First-principles data

Within PBE0-D3(BJ), the gas-phase reaction P(iPr)Cl2 → PCl2 + iPr is found to have an interatomic distance from phosphorus to the carbon atom of the leaving ligand in the reactant of 1.849 Å, a total Wiberg-Mayer bond order to the dissociating ligand of 0.94, a relaxed force constant of the cleaved bond, before cleavage of 250 N/m, a sum of Bader atomic charges over the leaving ligand in the reactant of -0.36 e and a vertical electronic dissociation energy (unrelaxed fragments) of 310 kJ/mol. Within PBE0-D3(BJ), the gas-phase reaction PMe2(nPr) → PMe2 + nPr is found to have an interatomic distance from phosphorus to the carbon atom of the leaving ligand in the reactant of 1.847 Å, a total Wiberg-Mayer bond order to the dissociating ligand of 0.96, a relaxed force constant of the cleaved bond, before cleavage of 281 N/m, a sum of Bader atomic charges over the leaving ligand in the reactant of -0.50 e and a vertical electronic dissociation energy (unrelaxed fragments) of 339 kJ/mol. the gas-phase reaction PEt3 → PEt2 + Et was studied in PBE0-D3(BJ), where its interatomic distance from phosphorus to the carbon atom of the leaving ligand in the reactant equals 1.849 Å, its total Wiberg-Mayer bond order to the dissociating ligand equals 0.96, its relaxed force constant of the cleaved bond, before cleavage equals 277 N/m, its sum of Bader atomic charges over the leaving ligand in the reactant equals -0.50 e and its vertical electronic dissociation energy (unrelaxed fragments) equals 338 kJ/mol. Within PBE0-D3(BJ), the gas-phase reaction PH2(CF3) → PH2 + CF3 is found to have an interatomic distance from phosphorus to the carbon atom of the leaving ligand in the reactant of 1.882 Å, a total Wiberg-Mayer bond order to the dissociating ligand of 0.94, a relaxed force constant of the cleaved bond, before cleavage of 268 N/m, a sum of Bader atomic charges over the leaving ligand in the reactant of -0.58 e and a vertical electronic dissociation energy (unrelaxed fragments) of 316 kJ/mol.